DFT results

Crystal, Symmetry, Case, Theory, Remark, Result
Sb in place of one Rh atom in the top plane of the Rh(110) surface, -, -, RPBE on rescaled rev-vdW-DF2 geometries, the same calculation in rev-vdW-DF2 missed its lab check on pure metals, ΔE for host + SbH3(g) → host with Sb in place of one Rh + 3/2 H2(g) + Rh(s) -3.27 eV; energy change on moving the impurity to this site from an equivalent site 5.2 Å below the surface -1.89 eV
cleavage of the CH2–H bond in gas-phase CH3, -, -, ωB97M-V//ωB97X-D3(BJ), not checked against measurements, bond dissociation energy D_0 4.71 eV
Mo3Al, Pm-3n, Cl_i diffusion, RPBE + harmonic transition-state theory on rescaled r²SCAN geometries and vibrations, "not checked against measurements; most of the impurity would be trapped at vacancies, so a measured diffusivity would be lower", common logarithm of the diffusion constant in m² s⁻¹ at 100 °C -10.5; common logarithm of the diffusion constant in m² s⁻¹ at 400 °C -8.7; common logarithm of the diffusion constant in m² s⁻¹ at 800 °C -7.9; diffusion activation energy Q (from the slope of the Arrhenius plot at 400 °C) 0.30 eV; log₁₀ of the diffusivity prefactor in m²/s at 400 °C -6.4
CH3NCH2 adsorbed on Si-terminated C49-TiSi2(021) (axes a < c < b), -, -, detailed balance with unit sticking on r²SCAN+rVV10//rev-vdW-DF2, the same calculation in rev-vdW-DF2 missed its lab check on binding energies, log10(kd/s⁻¹) for desorption at 200 °C -1.1; log10(kd/s⁻¹) for desorption at 300 °C 2.2; log10(kd/s⁻¹) for desorption at 400 °C 4.5
"Mo(NtBu)2(NMe2)2 adsorbed on hydroxylated anatase TiO2(001), with 4.7 terminal OH per nm²", -, "coverage 0.39 per nm², intact", r²SCAN+rVV10, the real surface's reconstruction is left out, "E_def,surf 1.80 eV; E(adsorbate in adsorbed geometry) − E(relaxed free adsorbate) 1.29 eV; adsorbate-slab interaction energy, excluding deformation energies -5.12 eV; E_ads,nl (nonlocal dispersion part of the adsorption energy) -1.17 eV"
Ta(NMe2)5 adsorbed on bare β-Ga2O3(010), -, "coverage 0.73 per nm², intact", ωB97M-V//r²SCAN+rVV10, "not checked against measurements; partly dissociated, with a bond stretched by over 18%; the surface is metastable, as it has a lower form; at best metastable, as a reacted form is lower in r2SCAN+rVV10", ΔE_ads (negative means binding) -3.66 eV
wurtzite AlN(0001) capacitor with short-circuited Ir(111) electrodes, -, "8 cation planes thick, fcc Ir strained to fit the film, abrupt single-domain model", self-consistent HSE06 on r²SCAN+rVV10 geometries, not checked against measurements; a hybrid is unreliable in the metal, out-of-plane electric field Ez inside the film (negative if antiparallel to P) 1.1 MV/cm
clean Pt(111) surface, -, "reaction SiMe2(NMe2)2 → SiMe2(NMe2)* + NMe2* (SiMe2(NMe2)2 = bis(dimethylamino)dimethylsilane), 1.07 nm² cell, gas at 10 Pa", transition-state theory on rev-vdW-DF2//r²SCAN+rVV10, "this method missed its lab check on sticking probabilities; its electronic state is in doubt; the product can fall back, so it assumes a further step that takes 1 s; with estimated vibrations", "base-10 logarithm of the per-site net rate in s⁻¹ at 150 °C, assuming no competing reactions 1.3; base-10 logarithm of the per-site net rate in s⁻¹ at 250 °C, assuming no competing reactions 1.3; base-10 logarithm of the per-site net rate in s⁻¹ at 350 °C, assuming no competing reactions -0.8; base-10 logarithm of the per-site net rate in s⁻¹ at 450 °C, assuming no competing reactions -3.1"
"model SiOCH: methylated a-SiO2, 2.8 Si-CH3 nm⁻², 1.4 OH nm⁻²", -, "pentakis(dimethylamido)tantalum adsorbed on a full inhibitor layer of acetic acid (bound by AcOH + OH* → C2H3O2* + H2O; 0.7 per nm²), 1.45 nm² cell, gas at 10 Pa", transition-state theory on rev-vdW-DF2//r²SCAN+rVV10, not checked against measurements; one patch of a glass that a learned potential made; the slab may have a lower form; with estimated vibrations, "log10(θ) at adsorption-desorption equilibrium for the intact molecule, 250 °C, reactions ignored -11.2"
aqueous-phase Ge–Ge cleavage reaction of GeH(GeH3)2-GeH3 (a cluster model for Ge) with HF, -, "3 further explicit waters, etchant at 1 mol/L, direct path with no adduct", LC-ωPBE-D3(BJ)/SMD//B3LYP-D4, this method missed its lab check; the change with temperature is unreliable; ωB97M-V's barriers for Ge and SiGe are far above those from measured etch rates, log10 of the pseudo-first-order Eyring rate constant per bond in s⁻¹ at 80 °C and 1 mol/L etchant -14.7
bare W(110), -, "reaction Ru(EtCp)2 → C14H17Ru* + H* (by C-H scission; Ru(EtCp)2 = bis(ethylcyclopentadienyl)ruthenium) at a full inhibitor layer of butylphosphonic acid (bound by BuPO3H2 → PC4H10O3* + ½ H2; 5.4 per nm²), less one molecule per cell,, 1.48 nm² cell", r²SCAN+rVV10, not checked against measurements; the reference layer relaxed to a lower form, reaction energy from the separated reactants to the adsorbed products 0.85 eV
gaseous ZrF2(NMe2)⁺, -, cation of: (dimethylamido)difluorozirconium, ωB97M-V//ωB97X-D3(BJ), -, ground-state multiplicity 1
a-In2O3, -, "O atom (neighbours In at 2.06 Å (which has 6 O), In at 2.07 Å (5 O), In at 2.23 Å (6 O)), defect-free, quenched sample 4, 1 eV broadening, energy scale calibrated to ZnO's measured peak", r²SCAN with half a core hole, such values missed their lab check; a learned potential made the glass, photon energy at which the O K-edge absorption cross section first reaches 0.25 Mb 531.03 eV; spectral centroid Ec of the oxygen K-edge absorption in the range 528 to 548 eV 538.21 eV; O K-edge XANES peak energy (peak 1 of 2) 533.8 eV; O K-edge XAS peak position (peak 2 of 2) 537.5 eV
monoclinic HfO2, P21/c, "F atom occupying an O lattice site paired with an interstitial H atom, charge -1, spin 1/2, on the O site with 3 Hf at a mean 2.08 Å, about C1 symmetry, nucleus: O with 4 Hf at 2.12 to 2.28 Å, 2.12 Å from the atom with the most spin", PBEsol on HSE06 geometries, this charge is never the stable one, "¹⁷O isotropic hyperfine coupling constant -1.93 MHz; oxygen-17 anisotropic hyperfine constant b, defined by A∥ = a + 2b -4.84 MHz; oxygen-17 quadrupole coupling constant (QCC) 0.53 MHz; net spin within the atom's Voronoi cell 0.071 electrons"
an O vacancy with added Cl near the interface of amorphous Al2O3 on bixbyite In2O3(001), -, 2.4 Å into the bixbyite In2O3 from interface 1, HSE06, one site in one model; not checked against measurements, "Eb(Cl) at constant q = +1 (vs. free Cl atom, Eb > 0 means bound) 2.80 eV; E_bind referenced to a free Cl atom (Fermi energy at the VBM of bixbyite-phase In2O3, positive if favorable) -0.06 eV; binding energy relative to an isolated Cl atom with the Fermi level at midgap of bixbyite In2O3 (positive = bound) 1.24 eV; binding energy with respect to free atomic chlorine for a Fermi level at the conduction-band edge of bixbyite-type In2O3 (positive means favourable) 2.54 eV"
hydroxylated m-ZrO2(-111) with 4.5 bridging OH/nm², -, "reaction OH* + aniline → NHPh* + H2O, 1.33 nm² cell", HSE06-D3(BJ)//r²SCAN+rVV10, r2SCAN+rVV10 missed its lab check on barriers, TS energy relative to separated reactants -1.37 eV